| compound | system | theory | remark | substrate deformation energy E_def,sub [eV] | adsorbate deformation energy [eV] | interaction energy of the strained adsorbate and surface in the distortion/interaction analysis [eV] | nonlocal dispersion contribution to the adsorption energy [eV] | change in zero-point vibrational energy on adsorption [eV] | maximum adsorbate vibrational wavenumber (harmonic approximation) [1/cm] |
|---|---|---|---|---|---|---|---|---|---|
| HBr on amorphous SiO2 with 4.1 OH/nm² | coverage 0.69 per nm², intact | r2SCAN+rVV10 | one small patch, and a learned potential made the glass; the surface is metastable, as it has a lower form | 0.09 | 0.06 | -0.64 | -0.10 | 0.05 | 1809 |
| NbCl5 on clean Si(100)-p(2×2) with buckled dimers | coverage 0.85 per nm², intact | r2SCAN+rVV10 | the gap nearly closes, so it's sensitive to the cell and method; at best metastable, as a reacted form is lower in r2SCAN+rVV10 | 1.18 | 3.61 | -7.52 | -0.53 | 0.01 | 454 |